Computed values

Q: What does rev-vdW-DF2 on r²SCAN+rVV10 geometries give for the reaction Si-O + HCl → Si-Cl + H-O of one molecule with one Si-O bond in hydrogen-free silicon oxycarbide glass with 9 atomic percent carbon (simulated as Si42C10O64) (representative scissile bond of 1.67 Å, attacked Si center bearing 3 O and 1 C, departing O 2-fold coordinated by Si with a bond angle of 131°) (remark: the same calculation in r2SCAN+rVV10 missed its lab check on reaction energies; the glass is a bond-switching model)?
A: The reaction energy (from the free gas and the empty glass, negative if favourable) is 0.84 eV.

Task: estimate the r²SCAN+rVV10 with HSE06 band edges result for interstitial sodium in zinc-blende aluminum antimonide (growth conditions chosen to minimise the dopant's formation energy, Na chemical potential -0.67 eV referenced to the element) (remark: a lower state may be missing; not checked against measurements).
Answer: formation energy with Fermi level at valence band top (charge +1) -0.01 eV and formation energy with Fermi level in mid gap 0.87 eV